rSCAN run on Pt1 Si1 V1 [P6_3/mmc], biaxially strained by +1.5% in the (0001) plane, cell otherwise fixed finished: magnetic moment per atom = 0.81 μB per atom
vdW-DF-cx run on Mn3CoSi4 [R3], -1% uniaxial strain along [0001] finished: magnetic moment per atom = 0.17 μB per atom